First-principles data

r2SCAN+rVV10 predicts that the band of the Hf-Cl stretch of Cl bonded to Hf (one mode per cell) at the reacting site before the step (O)2HfCl2* + H2O → (O)2HfCl(OH)* + HCl (earlier: HfCl4 binds at O-H and loses Cl as HCl, then the grafted group loses Cl as HCl to another O-H) on amorphous SiO2 with a surface OH density of 4.1 nm⁻² (computational cell 1.5 nm² in area) (remark: not checked against measurements; one small patch, and a learned potential made the glass; less sure, as it couples to atoms that were held) has an infrared intensity (per cell, field normal to the surface) of 43 km/mol.

optB88-vdW//rev-vdW-DF2 predicts that the reaction W(CH3)6* → W(CH2)(CH3)5* + H* on Si-terminated tetragonal WSi2(112) precovered with 6.4 Cl per nm² (1.24 nm² cell) (remark: the same calculation in rev-vdW-DF2 missed its lab check on clean surfaces' barriers; the layer has a lower arrangement that the search missed; the surface itself rearranges; the layer rearranges into a higher form than its reference, and a lower one may exist; may include a further rebuilding of the surface; only an estimate, as no saddle converged; the clean surface's value is doubtful) has an energy of the transition state less that on the clean surface, both relative to the gas of 0.50 eV.

PBEsol gives Co diffusion along the Σ11 (332)[1-10] symmetric tilt grain boundary in fcc Cu (remark: the same calculation in r2SCAN missed its lab check) a segregation energy from its most stable site in bulk Cu (negative if bound) of 0.00 eV.

RPBE//rev-vdW-DF2 predicts that the reaction of adsorbed CH3OH with adsorbed Cl to give adsorbed CH3O and adsorbed HCl on Rh(211) pre-covered with 5.6 Cl atoms per nm² (slab area 1.07 × 10⁻¹⁴ cm² per cell) (remark: the clean surface's value is doubtful) has an energy of the transition state less that on the clean surface, both relative to the gas of 1.22 eV.

r2SCAN+rVV10//rev-vdW-DF2 predicts that the reaction Al(CH3)3* → Al(CH3)2* + CH3* on Al-terminated RuAl(100) precovered with 11.2 CO per nm² (1.07 nm² cell) (remark: the same calculation in rev-vdW-DF2 missed its lab check on clean surfaces' barriers; it may split as it lands; the surface itself rearranges; the layer rearranges into a higher form than its reference, and a lower one may exist; the path may rise further; only an estimate, as no saddle converged) has an activation barrier from the adsorbed reactant of 3.79 eV.

r2SCAN predicts that V migration by the vacancy mechanism in RuSi (Pm-3m) (on Ru's site, paired with a vacancy of Ru) (remark: not checked against measurements) has a solute-vacancy binding energy (positive if they attract) of 0.01 eV.

r2SCAN on HSE06 geometries predicts that a complex of Y replacing Al and a vacancy on the N sublattice in Al1 N1 (charge 0, spin 1/2, about Cs symmetry, nucleus: Al with 3 N at 1.86 to 1.93 Å, 2.98 Å from the atom with the most spin, mean of 2 alike) has a net spin on the atom (in its Voronoi cell) of 0.077 electrons.

optB86b-vdW on r2SCAN geometries predicts that Zr replacing Ta in N1 Ta1 (P-62m) (most stable of the symmetry-inequivalent sites) (remark: not checked against measurements; may not be converged with the cell's size) has a solution energy (against bulk Zr and bulk Ta) of -1.43 eV.